Simulation summary

When a surface N atom (bonded to 2 H and Si, and to Si of the adsorbate; donating an H bond to N; level with the adsorbate-free surface's top heavy atom) beside the adsorbed product of the step N-H* + N-Si(SiCl3)Cl2* → (N)2Si(SiCl3)Cl* + HCl (earlier: Si2Cl6 binds at N-H and loses Cl as HCl; SiCl3 = trichlorosilyl) on β-Si3N4(0001) with 6.0 NH2 and 6.0 NH per nm² (coverage 0.67 per nm²) is calculated with r2SCAN ΔSCF on r2SCAN+rVV10 geometries (remark: its lab check passed, but had no case like this; the product may have lower forms), the core-level N 1s binding energy (from the vacuum level of the adsorbate-free surface, calibrated to one measured line) is 402.64 eV, the core-level N 1s binding-energy shift (relative to the substrate's own line) is 2.22 eV, the initial-state part of the N 1s shift (relative to the substrate's own line) is 1.75 eV and the final-state (screening) part of the N 1s shift (relative to the substrate's own line) is 0.47 eV.

When an N atom (in Cl2H2MoNO; bonded to 2 H and Mo; donating an H bond to O) of the adsorbed product of the step O-MoOCl3* + NH3 → O-MoOCl2(NH2)* + HCl (earlier: MoOCl4 binds at O-H and loses Cl as HCl) on α-cristobalite SiO2(101) with 4.9 single silanols per nm² (coverage 0.61 per nm²) is calculated with r2SCAN ΔSCF on r2SCAN+rVV10 geometries (remark: its lab check passed, but had no case like this; the product may have lower forms; less sure, as electrons probably drifted into a level that the hole pulls down), the core-level N 1s binding energy (from the vacuum level of the adsorbate-free surface, calibrated to one measured line) is 404.32 eV.